Simulation summary

We ran r²SCAN+rVV10 on tricarbonyl(1,3-cyclohexadiene)ruthenium adsorbed on a full inhibitor layer of butanal (bound by butanal → C4H7O* + ½ H2; 5.6 per nm²), less one molecule per cell, on bare TiN(100) (1.78 nm² cell) (remark: its electronic state is in doubt) and found that its minimum C(molecule)–H(inhibitor) distance is 2.49 Å, its height of the precursor's Ru relative to the undisturbed layer's topmost non-H atom is 1.8 Å and its Bader net charge of the adsorbate is 0.00 e.
We ran r²SCAN+rVV10 on an Al atom (bonded to 3 C, and to O of the surface) of intact adsorbed AlMe3 on a-InGaZnO4 with OH coverage of 6.9 nm⁻² (coverage 0.86 per nm²) (remark: one small patch, and a learned potential made the glass; the surface is metastable, as it has a lower form; at best metastable, as a reacted form is lower) and found that its smallest bond length d(Al–C) is 1.97 Å, its max. Al-C bond distance is 2.00 Å, its adsorbate–surface Al–O bond length is 1.89 Å and its height h above the top non-H atom of the adsorbate-free slab is 1.6 Å.
We ran DFT-HSE06 on an O atom (bonded to 1 H at 0.98 Å and 3 Hf at 2.13 to 2.55 Å; bonded to the added H; 3.1 Å into the monoclinic HfO2 from the interface) at an O vacancy with added 2 H (charge +4; 1.6 Å into the monoclinic HfO2 from the interface) in a stack of (001)-oriented monoclinic HfO2 on amorphous SiO2 (remark: one small model of the interface; the passivant doesn't stay bonded at the defect) and found that its ground-state intrinsic atomic orbital (IAO) charge on the oxygen atom is -0.74 e.
When H3PO4-assisted hydrolysis of the Ge–Ge bond in the germanium cluster model Ge(GeH3)(OH)2-GeH3 in aqueous solution (3 further explicit waters, etchant at 1 mol/L, direct path with no adduct) is calculated with PBE0-D3(BJ)/SMD//B3LYP-D4 (remark: this method missed its lab check; ωB97M-V's barriers for Ge and SiGe are far above those from measured etch rates), the activation free energy at 25 °C (largest rise from the reactants or any earlier minimum) is 131.7 kJ/mol and the log10 of the reaction rate per bond in 1/s from the Eyring equation at 25 °C with 1 M etchant is -10.3.
When NH2O⁻-mediated Si–N bond breaking in the Si(NH2)2F-NHSiH3 cluster model of silicon nitride in water (3 further explicit waters, etchant at 1 mol/L, associative path) is calculated with ωB97M-V/C-PCM//B3LYP-D4 (remark: this method missed its lab check; in ωB97M-V/SMD it lies below a neighboring minimum, so is no barrier from that side; the vibrations don't confirm a saddle), the G(TS5, Si–N cleavage) − G(separated reactants) at 25 °C is 30.8 kJ/mol.
We ran ωB97M-V/C-PCM//B3LYP-D4 on Si–N bond cleavage in the silicon oxynitride cluster model Si(OSiH3)2(NH2)-NHSiH3 by OH⁻ in aqueous solution (3 further explicit waters, etchant at 1 mol/L, associative path) (remark: this method missed its lab check) and found that its G(product complex) − G(separated reactants) at 25 °C is -15.9 kJ/mol.
We ran r²SCAN+rVV10 on polar orthorhombic (Pca21) ZrO2 with Se on 6.25% of the anion sites (stress-free, Zr32O60Se4 cell) and found that its effective CN of Zr is 6.3, its average bond distance of Zr to its bonded neighbors is 2.156 Å, its effective CN of O is 3.3, its average bond distance of O to its bonded neighbors is 2.152 Å, its effective CN of Se is 4.4 and its average bond distance of Se to its bonded neighbors is 2.684 Å.
When the aqueous reaction HOOCCOOH + Zn(OH)(OIn(OH)2(H2O))(H2O)2 → In(OH)2(OC(O)(C(O)(OH)))(H2O) + Zn(OH)2(H2O)2 (undissociated molecules at 1 mol/L in pure water, no explicit solvent) is calculated with r²SCAN-D4/SMD//B3LYP-D4 (remark: checked against only a few measurements), the ΔrG(25 °C) is 21.3 kJ/mol.
When the reaction RuO4 → RuO3* + O* at a full inhibitor layer of 1,2,4-triazole (bound by triazole → C2H2N3* + ½ H2; 5.4 per nm²), less one molecule per cell, on clean (111) facet of Cu (1.48 nm² cell) is calculated with optB88-vdW//r²SCAN+rVV10 (remark: not checked against measurements; an unconfirmed saddle; the inhibitors move aside, over an unknown barrier), the transition-state level, with the zero of energy at the separated reactants is -1.39 eV, the surface reaction barrier starting from the adsorbed state is 1.07 eV and the inhibitor-induced shift in transition-state energy (inhibited minus uninhibited surface, each at its best site) is 0.50 eV.
When CH3CO on Ru(10-11) is calculated with rev-vdW-DF2, the q_ads (Bader) is -0.67 e, the work function change upon adsorption at one adsorbate per 0.93 nm² is -0.33 eV and the largest harmonic frequency of the adsorbed species is 3041 1/cm.
When V_O in amorphous In-Ga-Zn-O (In:Ga:Zn = 2:1:3 at. ratio) (162-atom sample no. 2) is calculated with DFT-HSE06 (remark: a learned potential made the glass; not checked against measurements; corrected for the glass's own relaxation), the minimax barrier for long-range diffusion starting at the lowest-energy site, charge state +2 is 0.94 eV.
When the aqueous oxidation of the Si-Si bond of SiH-Si across the dimer of a nine-atom cage cut from Si(100) and capped with H (a cluster model of silicon) by HO2⁻ (3 further explicit waters, etchant at 1 mol/L, multistep oxidation) is calculated with PBE0-D3(BJ)/SMD//B3LYP-D4 (remark: this method missed its lab check), the activation free energy at 25 °C (largest rise from the reactants or any earlier minimum) is 37.9 kJ/mol and the log10 of the reaction rate per bond in 1/s from the Eyring equation at 25 °C with 1 M etchant is 6.2.